Relaxed structures from a DFT study of La on Zr's site next to a vacancy of O in ZrO2 (P21/c); on the O site with 3 Zr at a mean 2.09 Å

They can include metastable forms, forms that only their symmetry keeps from distorting, and reference structures, such as a clean host or a free molecule. Many lattices were held, and may come from another functional. Learned potentials proposed many of the starting structures, and made any amorphous part.

A supercell with the defect (1 La, 95 O and 47 Zr atoms, charge -2, net moment 1 μB), relaxed in HSE06:
143
Lattice="-4.2917 -10.4497 -5.2508 4.2917 -10.4497 5.2508 -11.1685 5.2249 5.2802" pbc="T T T"
Zr -3.353 -10.222 -3.708
O -4.956 -9.125 -2.721
O -4.511 -11.797 -2.455
O -4.506 -6.593 -2.506
O -7.745 -9.511 -1.894
O -2.634 -14.8 -1.818
O -2.61 -9.553 -1.828
O -2.652 -4.39 -1.821
Zr -6.059 -10.67 -1.52
Zr -6.067 -5.466 -1.531
Zr -3.825 -13.285 -1.092
Zr -8.968 -8.068 -1.096
Zr -3.826 -8.068 -1.093
O -2.026 -17.491 -0.859
O -2.13 -12.163 -0.796
O -7.274 -12.143 -0.776
O -12.415 -6.929 -0.769
O -7.263 -6.949 -0.782
O -2.115 -6.938 -0.796
O -0.249 -9.159 -0.163
O -5.399 -14.382 -0.12
O -0.239 -14.402 -0.131
O -10.533 -9.176 -0.106
O -5.393 -9.187 -0.11
O -5.416 -3.994 -0.106
O -0.227 -3.977 -0.113
O -10.498 -3.949 -0.112
O -0.058 -19.484 0.024
O -4.934 -11.717 0.149
O -10.077 -6.495 0.139
O -4.933 -6.516 0.125
O -3.062 -13.968 0.801
O -8.194 -8.752 0.789
O -3.066 -8.729 0.789
O -3.087 -3.567 0.848
O -13.23 -3.545 0.822
O -8.201 -3.492 0.822
Zr -1.319 -18.074 1.083
Zr -1.342 -12.856 1.098
Zr -6.496 -12.835 1.115
Zr -11.647 -7.621 1.115
Zr -6.491 -7.629 1.109
Zr -1.347 -7.591 1.091
Zr -11.602 -2.385 1.129
Zr -6.495 -2.376 1.116
Zr -1.354 -2.433 1.121
Zr -4.262 -15.454 1.527
Zr 0.916 -15.45 1.522
Zr 0.85 -10.196 1.468
Zr -9.389 -5.007 1.537
Zr 0.911 -5.01 1.522
Zr -4.238 0.215 1.487
Zr -9.404 -10.23 1.558
Zr -4.217 -10.233 1.551
Zr -4.272 -5.027 1.55
O -2.567 -16.612 1.821
O -2.531 -11.351 1.83
O -7.677 -6.118 1.831
O -7.69 -0.869 1.845
O -2.537 -0.921 1.832
O -7.688 -11.344 1.861
O -12.819 -6.129 1.874
O -2.567 -6.142 1.86
O -0.756 -9.1 2.444
O -0.684 -14.385 2.493
O -5.805 -14.323 2.513
O -10.959 -9.087 2.525
O -5.811 -9.112 2.519
O -10.936 -3.88 2.523
O -5.82 -3.881 2.523
O -0.661 -3.899 2.515
O -5.802 1.345 2.524
O -0.222 -11.875 2.709
O -0.226 -6.565 2.724
O -5.354 -17.021 2.772
O -5.353 -11.79 2.769
O -10.487 -11.733 2.791
O -10.49 -6.561 2.761
O -5.367 -6.584 2.762
O -10.496 -1.337 2.771
O -5.359 -1.335 2.76
O -8.606 -14.763 3.45
O -3.482 -14.793 3.433
O -3.472 -9.551 3.437
O -8.623 -9.545 3.433
O -8.628 -4.339 3.439
O -8.646 0.922 3.446
O -3.494 -4.34 3.453
Zr -6.917 -15.888 3.747
Zr -6.898 -10.647 3.745
Zr -1.668 -10.647 3.728
Zr -12.07 -5.46 3.749
Zr -1.768 -5.458 3.741
Zr -6.919 -5.449 3.746
Zr -12.076 -0.222 3.748
Zr -6.932 -0.205 3.732
Zr -12.084 -10.685 3.762
Zr 0.451 -8.175 4.062
Zr -4.64 -13.266 4.164
Zr 0.447 -13.333 4.17
Zr -9.764 -13.243 4.188
Zr -9.833 -8.056 4.174
Zr -4.665 -8.068 4.169
Zr -9.821 -2.833 4.166
Zr -4.68 -2.838 4.167
Zr -9.871 2.439 4.178
O -8.106 -6.962 4.445
O 2.156 -12.376 4.504
O -2.929 -12.174 4.468
O -8.083 -12.134 4.494
O -2.975 -6.937 4.476
O -8.11 -1.713 4.454
O -6.248 -3.949 5.14
O -6.244 -9.169 5.153
O -1.167 -9.151 5.196
O -0.614 -11.762 5.393
O -10.925 -11.677 5.412
O -5.753 -11.699 5.391
O -10.981 -6.516 5.355
O -5.796 -6.471 5.375
O -0.67 -6.448 5.4
O -10.93 -1.271 5.386
O -5.79 -1.259 5.394
O -10.906 3.907 5.517
O 1.372 -8.893 5.876
O -9.072 -8.735 6.067
O -3.931 -8.701 6.078
O -9.06 -3.494 6.053
O -3.911 -3.497 6.057
O -9.06 1.716 6.076
Zr -7.369 -7.565 6.388
Zr -2.191 -7.603 6.366
Zr -7.35 -2.372 6.37
Zr -5.115 -10.194 6.805
Zr -5.114 -5.004 6.811
O -8.633 -6.107 6.984
O -8.536 -11.352 7.105
O -3.383 -6.09 7.105
O -8.528 -0.866 7.087
O -6.706 -9.106 7.788
O -6.571 -3.759 7.752
O -6.178 -6.587 7.968
La -8.005 -5.256 9.089
